a single adatom of Co on Al(111) with one quarter of its top-layer sites taken by Ag was studied in r²SCAN+rVV10 (remark: a lower site may have been missed; the adatom is metastable, as it's lower once it enters or rearranges the surface; functionals disagree on its spin; the added element's arrangement is assumed), where its d_min(adatom–Al) at the lowest-energy adsorption site equals 2.38 angstrom, its height above the topmost atom of the clean surface at the most stable adsorption site equals 1.64 angstrom and its absolute value of the Hirshfeld-projected spin moment on the adatom, most stable site equals 1.95 μ_B.